Within HSE06 on r²SCAN+rVV10 geometries, a 6-layer stack of MoS₂ in AbA CaC AbA CaC AbA BcB stacking (sites labeled bottom to top, uppercase for anions and lowercase for cations) (remark: not checked against measurements) is found to have a wavefunction weight on layer 5 from the bottom at the conduction band edge E_c of 0.00 % and a wavefunction weight on layer 6 from the bottom at the conduction band edge E_c of 0.00 %.